Calculated properties

Crystal, Symmetry, System, Method, Remark, Result
ordered Mg₀.₈₇₅Zn₀.₁₂₅, #187, -1% [11̄00] uniaxial strain, SevenNet-0 (machine-learned potential), -, "energy relative to the unstrained cell 0.178 meV/atom; uniaxial stress, positive in tension -0.255 GPa"
Lu₆In₂O, #225, "(001) biaxial strain, ε = +1%", PET-MAD-S 1.6 (machine-learned potential), -, "energy relative to the unstrained cell 0.670 meV/atom; mean in-plane stress, positive in tension 0.466 GPa"
Sc₅Ag₄Zn, #123, -4.5% [110] uniaxial strain, PBEsol, doubtful, energy relative to the unstrained cell 11.18 meV/atom
ordered Ba₀.₅Sr₀.₅Al₂S₄, #21, "(100) biaxial strain, ε = -1%", PET-MAD-S 1.6 (machine-learned potential), -, "energy relative to the unstrained cell 1.231 meV/atom; mean in-plane stress, positive in tension -0.803 GPa"
Sb₂Se₂Te, #166, +2% [112̄0] uniaxial strain, LDA, -, "energy relative to the unstrained cell 1.962 meV/atom; uniaxial stress, positive in tension 1.171 GPa"
Cd₅Hg₂STe₆, #8, "(001) biaxial strain, ε = +1.2%", Stillinger-Weber (force field), -, "energy relative to the unstrained cell 2.035 meV/atom; mean in-plane stress, positive in tension 0.829 GPa"
LaH2Br, R-3m, +2.25% shear strain between [11-20] and [0001], PET-OMat-S+D3(BJ) (machine-learned potential), -, energy relative to the unstrained cell 0.314 meV/atom; shear stress 0.236 GPa
Ta₂Ni₃, #129, "(001) biaxial strain, ε = -1%", SevenNet-l3i5 (machine-learned potential), -, "energy relative to the unstrained cell 1.598 meV/atom; mean in-plane stress, positive in tension -1.917 GPa"
CdBiAsO₅, #2, "(001) biaxial strain, ε = -1.5%", r2SCAN, -, "energy relative to the unstrained cell 2.795 meV/atom; mean in-plane stress, positive in tension -1.834 GPa"
CoIn₃, #136, +1.5% [110] uniaxial strain, PET-OMat-S (machine-learned potential), -, "energy relative to the unstrained cell 1.172 meV/atom; uniaxial stress, positive in tension 1.202 GPa"
Sc₄CSeS₂, #2, "(001) biaxial strain, ε = -2.4%", PET-OMat-S (machine-learned potential), -, "energy relative to the unstrained cell 12.65 meV/atom; mean in-plane stress, positive in tension -5.084 GPa"
ordered Hg₀.₅Cd₀.₅S₀.₅Te₀.₅, #160, "+2% equibiaxial strain in (0001), other strain components zero", PBEsol, -, "energy relative to the unstrained cell 6.939 meV/atom; mean in-plane stress, positive in tension 1.918 GPa"